DFT results

According to SG4, a chlorine atom occupying a sulfur lattice site (ClS) in ZnSc<sub>4</sub>S<sub>2</sub> (P2<sub>1</sub>/m, No. 11) (1 out of 8) has a density of states within about 0.4 eV of the Fermi energy of 0.688 states/eV per atom.
At the r2SCAN meta-GGA level, a phosphorus atom occupying a nitrogen lattice site (PN) in Co<sub>2</sub>CaB<sub>2</sub>N (I4/mmm, No. 139) (1 out of 5) shows a density of states within about 0.4 eV of the Fermi energy of 0.477 states/eV per atom, a spin polarization near the Fermi level of -54.29 %, a net magnetic moment of the simulation cell (spin only) of 3.426 μ_B and a highest spin moment of any atom of 0.906 μ_B.
According to DFT (PBEsol), the neutral cobalt vacancy (VCo) (next to 8 Co, 2 Fe and 2 Mn) in NiCo<sub>8</sub>Fe<sub>2</sub>Mn (Cmm2, No. 35) (calculated in a cell of 36 atoms) (remark: doubtful) has a density of states within about 0.4 eV of the Fermi energy of 1.355 states/eV per atom, a spin polarization near the Fermi level of -24.59 %, a net magnetic moment of the simulation cell (spin only) of 49.98 μ_B and a highest spin moment of any atom of 2.546 μ_B.
According to HSE06 hybrid DFT, Se substituting for C in Ti3ZnCN (P-3m1) (1 in 8) has a density of states within about 0.4 eV of the Fermi energy of 0.294 states/eV per atom.
At the rMGGAC level, RaCoTeO6 (P312) shows a density of states within about 0.4 eV of the Fermi energy of 0.304 states/eV per atom, a spin polarization near the Fermi level of -97.85 % and a highest spin moment of any atom of 0.665 μ_B.
At the r2SCAN meta-GGA level, ReKBr<sub>6</sub> (R-3, No. 148) shows a density of states within about 0.4 eV of the Fermi energy of 0.463 states/eV per atom, a spin polarization near the Fermi level of 86.61 % and a highest spin moment of any atom of 1.793 μ_B.
According to DFT (PBEsol), Lu substituting for Ba in rhombohedral BaBiO3 (R-3) (1 in 6) has a density of states within about 0.4 eV of the Fermi energy of 0.117 states/eV per atom.
According to GAM, VO<sub>2</sub> (C2/m, No. 12) has a density of states within about 0.4 eV of the Fermi energy of 0.512 states/eV per atom, a spin polarization near the Fermi level of 99.40 % and a highest spin moment of any atom of 1.534 μ_B.
According to DFT (PBEsol), Se substituting for N in Ti4N2AsSb (P-6m2) (1 in 8) has a density of states within about 0.4 eV of the Fermi energy of 0.533 states/eV per atom.
At the DFT (PBEsol) level, a copper atom occupying a germanium lattice site (CuGe) in Fe<sub>13</sub>Ge<sub>3</sub> (Pm-3m, No. 221) (1 out of 6) shows a density of states within about 0.4 eV of the Fermi energy of 0.980 states/eV per atom, a spin polarization near the Fermi level of -7.67 %, a net magnetic moment of the simulation cell (spin only) of 51.93 μ_B and a highest spin moment of any atom of 2.436 μ_B.
At the DFT (PBEsol) level, a tin atom occupying a titanium lattice site (SnTi) in TiScMgS<sub>4</sub> (Imma, No. 74) (1 out of 4) shows a density of states within about 0.4 eV of the Fermi energy of 0.393 states/eV per atom, a spin polarization near the Fermi level of 44.99 %, a net magnetic moment of the simulation cell (spin only) of 2.068 μ_B and a highest spin moment of any atom of 0.682 μ_B.
According to DFT (PBEsol), Fe<sub>5</sub>La<sub>3</sub>O<sub>12</sub> (Ia-3d, No. 230) has a density of states within about 0.4 eV of the Fermi energy of 0.428 states/eV per atom, a spin polarization near the Fermi level of -90.53 % and a highest spin moment of any atom of 3.351 μ_B.
At the HSE06 hybrid DFT level, a nickel atom occupying a palladium lattice site (NiPd) in SnAgPd<sub>2</sub> (Fm-3m, No. 225) (doped with 6.25% nickel) shows a density of states within about 0.4 eV of the Fermi energy of 0.285 states/eV per atom.
At the r2SCAN meta-GGA level, an arsenic atom occupying a nitrogen lattice site (AsN) (site 1 of 2) in Nb<sub>3</sub>CN<sub>2</sub> (P2<sub>1</sub>, No. 4) (1 out of 8) shows a density of states within about 0.4 eV of the Fermi energy of 0.361 states/eV per atom.
At the HSE12s level, Pd<sub>2</sub>ZrSb (P6<sub>3</sub>/mmc, No. 194) shows a density of states within about 0.4 eV of the Fermi energy of 0.438 states/eV per atom.
At the r2SCAN meta-GGA level, the neutral oxygen vacancy (VO) (next to 2 Bi and 2 Cu) in Bi<sub>5</sub>Cu<sub>2</sub>O<sub>12</sub> (C2/m, No. 12) (calculated in a cell of 38 atoms) shows a density of states within about 0.4 eV of the Fermi energy of 0.254 states/eV per atom, a spin polarization near the Fermi level of -13.14 %, a net magnetic moment of the simulation cell (spin only) of 4.01 μ_B and a highest spin moment of any atom of 0.987 μ_B.